First-principles data

At the PBEsol level, a neutral palladium vacancy defect (6-fold site) in hexagonal LaPd5 (P6/mmm) (supercell size: 36 atoms) shows an electronic density of states near the Fermi level (within about 0.4 eV) of 0.708 states/eV per atom.